| formula | case | theory | remark | H binding energy, interstitial reference 7.3 Å into the GaAs (positive = bound), EF at the GaAs midgap [eV] | binding energy (bound if positive) versus interstitial H at a depth of 7.3 Å in GaAs, Fermi energy at the CBM of GaAs [eV] |
|---|---|---|---|---|---|
| a regular As-As bond with added H near the interface of Al2O3 on As-terminated GaAs(001) | 1.0 Å into the GaAs from interface 1, the upper As-terminated (001) face of GaAs against Al2O3 | hybrid DFT (HSE06) | one site in one model; not checked against measurements | 1.06 | 1.48 |